DFT (r2SCAN) predicts that Mg5Rh2Zn5 (C2/m) has a 4d orbital population per Rh atom (occupied states) of 8.9, a centre of gravity of the occupied Rh 4d states with respect to the Fermi energy of -2.30 eV, a 3d orbital population per Zn atom (occupied states) of 10 and a centre of gravity of the occupied Zn 3d states with respect to the Fermi energy of -7.39 eV.

r²SCAN+rVV10 predicts that monoclinic KBeCl3 (C2/m, no. 12) has a calculated volume deformation potential of the minimum direct band gap of -2.42 eV and a hydrostatic bulk modulus of 18.8 GPa.

DFT (r2SCAN) predicts that ScPd5 (P-62m) has an average net Bader charge per Sc atom of 1.67 e and an average net Bader charge per Pd atom of -0.33 e.

r²SCAN shifted to the HSE06 gap gives Sc11Nb3O24 (P1) a n_∞ of 2.12, an electronic contribution to the dielectric constant of 4.50, a refractive index at 589 nm of 2.17, an optical birefringence (λ → ∞) of 0.050, a 589 nm birefringence of 0.055 and an Abbe number of 32.

r²SCAN+rVV10 gives rhombohedral TbH2Br (R-3m, no. 166) a cell volume per atom of 15.7 Å³/atom.

r²SCAN+U gives Mg2VO2(BO3) (Pbam) a cell volume per atom of 9.5 Å³/atom.

DFT (r2SCAN) gives ScNiPtSn (F-43m) an orbital-resolved DOS at E_F for Sc 3d (eV⁻¹ per Sc atom) of 0.50, an orbital-resolved DOS at E_F for Ni 3d (eV⁻¹ per Ni atom) of 0.74, an orbital-resolved DOS at E_F for Pt 5d (eV⁻¹ per Pt atom) of 0.27, an orbital-resolved DOS at E_F for Sn 5s (eV⁻¹ per Sn atom) of 0.042 and an orbital-resolved DOS at E_F for Sn 5p (eV⁻¹ per Sn atom) of 0.36.

DFT (r2SCAN) predicts that Ce2PbH2 (I4/mmm) has a N(E_F) including spin-orbit coupling of 0.26 per eV per atom.

r²SCAN shifted to the HSE06 gap gives cubic K6O(SO4)2 (Fm-3m, no. 225) a n_∞ of 1.53, an electronic contribution to the dielectric constant of 2.34, a refractive index at 589 nm of 1.55, an Abbe number of 36, an E_onset (direct absorption, α = 1/μm) of 3.81 eV and a calculated blueshift of the absorption onset from the bandgap of 0.05 eV.

r²SCAN+rVV10 gives monoclinic La5Te6 (C2/m, no. 12) an orbital-resolved DOS at E_F for La 5d (eV⁻¹ per La atom) of 0.88, an orbital-resolved DOS at E_F for La 4f (eV⁻¹ per La atom) of 0.15, an orbital-resolved DOS at E_F for Te 5s (eV⁻¹ per Te atom) of 0.002 and an orbital-resolved DOS at E_F for Te 5p (eV⁻¹ per Te atom) of 0.072.

r²SCAN+rVV10 shifted to the HSE06 gap gives C22H24N4O10 (P-1) a n_∞ of 1.76, an electronic contribution to the dielectric constant of 3.09, a refractive index at 589 nm of 1.82, an optical birefringence (λ → ∞) of 0.483, a 589 nm birefringence of 0.585 and an Abbe number of 13.

DFT (r2SCAN) gives tetragonal La3Pd2B2N3 (I4/mmm, no. 139) an average net Bader charge per La atom of 1.73 e, an average net Bader charge per Pd atom of -0.40 e, an average net Bader charge per B atom of 0.82 e and an average net Bader charge per N atom of -2.01 e.